Simulation summary

[the RPA on formation and cohesion (on r2SCAN's orbitals)] Si₃B₂₂C₄ (Cm): cohesive energy E_coh from ACFDT-RPA = 5.72 eV per atom, compound formation energy from RPA total energies = -0.03 eV per atom
[the RPA on formation and cohesion (on r2SCAN's orbitals)] Mg4Se3S (R3m): cohesive energy E_coh from ACFDT-RPA = 3.47 eV per atom, compound formation energy from RPA total energies = -1.56 eV per atom